Calculated properties

With Boltzmann equation in r²SCAN, we obtain for Ag2S4SiZn (#82) (temperature: 100) a r2SCAN BTE lattice thermal conductivity at 100 K, averaged over x, y and z of 2.66 W/m·K, a lowest principal lattice thermal conductivity at 100 K from the phonon Boltzmann equation with r2SCAN force constants of 2.42 W/m·K, a ratio of maximum to minimum directional lattice thermal conductivity at 100 K from the Boltzmann transport equation with the r2SCAN functional of 1.15 and a r2SCAN BTE mode-averaged phonon linewidth normalized by frequency at 100 K of 1.28 %. With Boltzmann equation in r²SCAN+rVV10, we obtain for Ag2AlBS4 (I-4) (temperature: 100) a r2SCAN BTE lattice thermal conductivity at 100 K, averaged over x, y and z of 4.16 W/m·K, a lowest principal lattice thermal conductivity at 100 K from the phonon Boltzmann equation with r2SCAN force constants of 3.34 W/m·K, a ratio of maximum to minimum directional lattice thermal conductivity at 100 K from the Boltzmann transport equation with the r2SCAN functional of 1.37, a r2SCAN BTE mode-averaged phonon linewidth normalized by frequency at 100 K of 1.10 % and an off-diagonal fraction κOD/κL at 100 K (BTE, r2SCAN) of 1.04 %.